Computed values

LiZn2AlO4 in I-42m, #121 / r²SCAN+D3(BJ)-ATM (remark: doubtful: it includes the strain energy of another functional's geometry) / formation energy -2.30 eV per atom
Ga3AlN2Sb2 in Cmm2, #35 / PET-OMAD-S (machine-learned potential) / formation energy -0.06 eV per atom
NaGaS2 in I-42d, #122 / r2SCAN / formation energy -1.15 eV per atom
Ba2Ag3In in Cm, #8 / r2SCAN / formation energy -0.33 eV per atom